First-principles data

| Compound | Symmetry | Case | Theory | Remark | Result | expt. |
|---|---|---|---|---|---|---|
| ZrMoSe2Te2 | P2/m | - | r2SCAN+rVV10 | - | formation energy -0.77 eV/atom | - |
| ZrPdGa | P6₃/mmc | - | DFT-r2SCAN | - | density 8.707 g/cm³; mean distance to the nearest neighbour 2.701 Å; lattice constant a 4.511 Å; lattice constant c 5.786 Å; mean distance from the Pd site to its 3 nearest neighbours 2.605 Å | - |
| CdSnBr₆ | P-3 | - | PBEsol+D3 | doubtful: it includes the strain energy of another functional's geometry | energy relative to the R-3 order -6.155 meV/atom | - |
| ScAu₆Zn | P4/mmm | constrained to the TiAu₆Zn lattice | DFT-PBEsol | - | mean distance to the nearest neighbour 2.813 Å; mean distance from the Sc site to its 12 nearest neighbours 2.884 Å | - |
| Ni₅Pd | P4/mmm | spin polarisation off | DFT-PBEsol | - | density of states within about 0.2 eV of the Fermi level 2.844 states/eV per atom; energy relative to the ferromagnetic start 52.39 meV per Ni atom | - |
| SiTe₂ | I4/mcm | 4.5 GPa | DFT-r2SCAN | - | computed band gap 0.00 eV | - |
| CdGaSbTe | R3m | - | PET-OMAD-S (machine-learned potential) | - | elastic constant C44 18.29 GPa; Poisson's ratio (Hill average) 0.284; longitudinal speed of sound in a polycrystal 3.473 km/s; transverse speed of sound in a polycrystal 1.907 km/s; elastic Debye temperature 200.9 K | - |
| Ta₇In | Cmmm | - | DFT-r2SCAN | - | density of states within about 0.2 eV of the Fermi level 0.752 states/eV per atom | - |
| K₂PdF₃Cl | Amm2 | - | DFT-HSE06 | - | volume 20.7 Å³/atom | - |
| Mg₂Cd₅STe₆ | Cm | uniaxial [010] strain of -1% | PET-OMAD-S (machine-learned potential) | - | energy relative to the unstrained cell 0.402 meV/atom; uniaxial stress, positive in tension -0.392 GPa | - |
| Sc₃GaAl₃N₇ | R3m | uniaxial [1-100] strain of +1% | DFT-r2SCAN | - | volume 9.8 Å³/atom | - |
| MgPbSe₂ | I-42d | - | SCAN | - | mean electron effective mass 0.47 m_e | - |
| SrO | Pm-3m | at 5 GPa | DFT-r2SCAN | - | mean electron effective mass 0.49 m_e | SrO (Fm-3m) at ambient pressure: electron mass 0.77 m_e (polaron, Hall mobility) |
| Zr₃Si | Pmmn | - | vdW-DF2 | - | volume 21.3 Å³/atom | - |
| ordered MgSb₀.₅As₁.₅ | Cmc2₁ | 1.5 GPa | DFT-PBEsol | - | mean electron effective mass 0.34 m_e | - |
| RbCl₂ | I4/mmm | biaxial ε_∥ = +1.5%, (110) plane | BEEF-vdW | - | mean electron effective mass 1.69 m_e | - |
| InGaZnO4 | R3m | +1% biaxial strain in the (10-10) plane | DFT-PBEsol | - | mean electron effective mass 0.18 m_e | unstrained InGaZnO4 (amorphous): electron mass 0.34 m_e |
| Co2Fe5Pd3 | P2/m | - | DFT-HSE06 | - | formation energy -0.35 eV/atom | - |
| Fe3Co2Pt6Ni | Amm2 | at 4.5 GPa | OFR2 | - | net magnetic moment 1.29 μB/atom | - |
| PbHg₂ZnSe₄ | Pm | - | TASK | - | computed smallest direct gap 0.665 eV | - |
| Pd3Se4 | Fd-3m | - | HSE12s | - | density of states within about 0.4 eV of the Fermi level 0.348 states/eV per atom | - |
| RbKHgSb | P-3m1 | - | PET-OMAD-S (machine-learned potential) | - | bulk modulus 15 GPa | - |
| GaBN₂ | P-6m2 | 2 GPa | PET-MAD-S 1.6+D3(BJ) (machine-learned potential) | - | volume 11.7 Å³/atom | - |
| Ta4Fe5Ge | P4/mmm | - | MACE-MPA-0 (machine-learned potential) | - | bulk modulus 185 GPa | - |